Simulation summary

Compound, Space group, Theory, Remark, Lowest optical phonon at the zone centre (negative if imaginary) [cm⁻¹]
Nb3C4, "Immm, no. 71", PBEsol, -, 61.78
Ti4CrC2N3, "R3m, no. 160", PET-OMat-S (machine-learned potential), -, 119.6
Ba2SrSn2O7, "I4/mmm, no. 139", rigid-ion Morse (force field), -, 62.84
ZnAl2ZrN4, "Pm, no. 6", PBEsol, -, 129.1
MnCu3Te4, "P-43m, no. 215", r²SCAN, doubtful, 62.75
LaAgO3, Ama2, PBEsol, -, 99.92
LiUFe4As4, Cmmm, PBEsol, -, 45.42
ordered Mg0.5Hg0.5S, "Pmc2_1, no. 26", SevenNet-l3i5 (machine-learned potential), -, 26.30